Q: What does r2SCAN ΔSCF on r2SCAN+rVV10 geometries give for a C atom (in C2H5Zn; bonded to 3 H and C) of the adsorbed product of the step ZnEt2 → ZnEt* + Et* on bare AlN(10-10) surface (coverage 1.08 per nm²) (remark: not checked against measurements; the product may have lower forms)?
A: The C 1s chemical shift with respect to C bonded to 3 H and C in diethylzinc vapor is -0.26 eV, the initial-state part of the C 1s shift (relative to C bonded to 3 H and C in gaseous ZnEt2) is 1.33 eV and the ΔBE_fs of C 1s referenced to C bonded to 3 H and C in gaseous ZnEt2 is -1.59 eV.

Q: What does PBEsol ΔSCF on r2SCAN+rVV10 geometries give for a C atom (bonded to 3 H and Si; one of 3 alike) of intact adsorbed SiMe3(OMe) on clean Mo(110) (coverage 0.89 per nm²) (remark: not checked against measurements; the hole is probably overscreened in this small cell; a charge-transfer final state, so the main line may lie higher)?
A: The core-level C 1s binding-energy shift (relative to C bonded to 3 H and Si in gaseous SiMe3(OMe), after adding the adsorbate-free surface's work function) is 0.19 eV.

Q: What does HSE06 ΔSCF on r2SCAN+rVV10 geometries give for a C atom (bonded to 3 H and O; C-O 1.39 Å) of intact adsorbed Ti(OMe)4 on hydroxylated monoclinic HfO2(-111), with 2.3 terminal OH and 2.3 bridging OH per nm² (coverage 0.76 per nm²) (remark: not checked against measurements; a bond of the surface opens)?
A: The core-level C 1s binding-energy shift (relative to C bonded to 3 H and O in gaseous Ti(OMe)4) is 0.71 eV.

Q: What does HSE06 ΔSCF on r2SCAN+rVV10 geometries give for a C atom (in CH3; bonded to 3 H, and to Ge of the surface) of the adsorbed product of the step InMe3 → InMe2* + Me* on bare (100)-oriented germanium surface with asymmetric dimers in a primitive (2×2) pattern (coverage 0.78 per nm²) (remark: not checked against measurements; the product may have lower forms)?
A: The C 1s binding energy shift with respect to C bound to 3 H and one In in gaseous trimethylindium is -0.80 eV.

Q: What does r2SCAN ΔSCF on r2SCAN+rVV10 geometries give for a C atom (in C7H20NSi, which has no bond to the surface; bonded to 3 H and Si; C-Si 1.87 Å) of reacted SiMe3(NEt2) (turned into C7H20NSi (with H from the slab, with no bond to the surface)) on hydroxylated (001) face of anatase-phase TiO2 bearing 4.7 terminal OH groups per square nanometer (coverage 0.78 per nm²) (remark: not checked against measurements; the real surface's full reconstruction is left out; other products may be lower)?
A: The core-level C 1s binding-energy shift (relative to C bonded to 3 H and Si in gaseous SiMe3(NEt2)) is 1.39 eV, the initial-state part of the C 1s shift (relative to C bonded to 3 H and Si in gaseous SiMe3(NEt2)) is 2.15 eV and the final-state (screening) part of the C 1s shift (relative to C bonded to 3 H and Si in gaseous SiMe3(NEt2)) is -0.76 eV.

Q: What does HSE06 ΔSCF on r2SCAN+rVV10 geometries give for a C atom (bonded to H and 2 C, and to Si of the surface; one of 2 alike) of intact adsorbed pyridine on clean β-Si3N4(0001) surface (coverage 0.67 per nm²) (remark: not checked against measurements; the surface is metastable, as it has a lower form)?
A: The core-level C 1s binding-energy shift (relative to C bonded to H and 2 C in gaseous pyridine, the lower in binding energy of 2 such) is -1.11 eV.

Task: estimate the r2SCAN ΔSCF on r2SCAN+rVV10 geometries result for a C atom (in C3H9NOZr; bonded to 3 H and N) of the adsorbed product of the step (O)2Zr(NEtMe)2* + H2O → (O)2Zr(NEtMe)(OH)* + HNEtMe (earlier: Zr(NEtMe)4 binds at O-H and loses NEtMe as HNEtMe, then the grafted group loses NEtMe as HNEtMe to another O-H) on OH-terminated m-ZrO2(-111) (4.5 bridging OH nm⁻²) (coverage 0.75 per nm²) (remark: not checked against measurements; the product may have lower forms).
Answer: C 1s core-level binding-energy shift relative to C bonded to 3 H and N in gaseous Zr(NEtMe)4, averaged over 4 such atoms -0.49 eV, initial-state part of the C 1s shift (relative to C bonded to 3 H and N in gaseous Zr(NEtMe)4, a mean over 4 such atoms) 0.08 eV and final-state (screening) part of the C 1s shift (relative to C bonded to 3 H and N in gaseous Zr(NEtMe)4, a mean over 4 such atoms) -0.57 eV

Q: What does r2SCAN ΔSCF on r2SCAN+rVV10 geometries give for a C atom (in CH3In; bonded to 3 H and In) of reacted InMe3 (split into CH3In (on Ta) and 2 × CH3 (on Ta)) on clean Ta(110) (coverage 0.81 per nm²) (remark: not checked against measurements; other products may be lower; a charge-transfer final state, so the main line may lie higher)?
A: The C 1s CLS (ref.: C bonded to 3 H and In in InMe3 gas, WF of adsorbate-free surface added) is -0.86 eV and the final-state (screening) part of the C 1s shift (relative to C bonded to 3 H and In in gaseous InMe3, after adding the adsorbate-free surface's work function) is -2.03 eV.

Q: What does HSE06 ΔSCF on r2SCAN+rVV10 geometries give for a C atom (in C4H10GaO; bonded to 3 H and C; one of 2 alike) of the adsorbed product of the step O-GaEt2* + N2O → O-GaEt(OEt)* + N2 (earlier: GaEt3 binds at O-H and loses Et as C2H6) on hydroxylated β-Ga2O3(010), with 5.8 terminal OH and 5.8 bridging OH per nm² (coverage 0.73 per nm²) (remark: not checked against measurements; the product may have lower forms)?
A: The C 1s chemical shift ΔEb against C with 3 H and one C as neighbours in triethylgallium vapour is -0.21 eV.

Q: What does RPBE ΔSCF on r2SCAN+rVV10 geometries give for a C atom (in C2H5; bonded to 3 H and C; one of 2 alike) of reacted GaEt3 (split into C2H5Ga (on Ir) and 2 × C2H5 (on Ir)) on clean Ir(111) (coverage 0.98 per nm²) (remark: not checked against measurements; other products may be lower)?
A: The ΔBE (C 1s, adsorbate-free surface WF added) vs. C bonded to 3 H and C in TEGa gas is -1.19 eV.

Task: estimate the r2SCAN ΔSCF result for a S atom occupying a C lattice site adjacent to a Mg atom occupying a Si lattice site in 4H-carborundum (4H polytype, charge 0, on the Si site with 4 C at 1.88 to 1.89 Å and the C site with 4 Si at 1.89 Å, atom: C with 3 Si at 1.81 to 1.83 Å and 1 Mg at 2.03 Å, 2.0 Å from the defect) (remark: such values missed their lab check).
Answer: C 1s core-level shift relative to the same site in the perfect crystal -1.29 eV, C 1s core-level shift with respect to the site-averaged pristine bulk value -1.32 eV, initial-state component of the carbon 1s XPS chemical shift, referenced to the same crystallographic site in the defect-free host -1.29 eV and core-hole screening component of the carbon 1s XPS chemical shift vs. the same crystallographic site in the defect-free crystal 0.00 eV

Task: estimate the PBEsol ΔSCF on r2SCAN+rVV10 geometries result for a C atom (bonded to 3 H and Pt; C-Pt 2.12 Å) of intact adsorbed Pt(MeCp)Me3 on Ru(0001), with a quarter layer of O in hcp hollows (2×2) (coverage 0.99 per nm²) (remark: not checked against measurements; partly dissociated, with a bond stretched by over 18%).
Answer: C 1s XPS chemical shift vs. C bonded to 3 H and Pt in gas-phase (MeCp)PtMe3 (adsorbate-free surface work function added) -0.86 eV